DFT results

A platinum substitutional on titanium (PtTi) in rutile (TiO2) (charge -2, atom: Pt with 6 O at 2.02 to 2.05 Å, part of the defect) was studied in r2SCAN ΔSCF (remark: such values missed their lab check, which had only other elements; the ground state's spin is unsure; less sure, as charge may have moved towards the hole), where its Pt 4f core-level binding energy shift relative to substitutional Pt on the Ti site in charge state 0 equals -2.20 eV and its final-state screening term in ΔE_B(Pt 4f) relative to Pt_Ti(q = 0) equals -0.98 eV.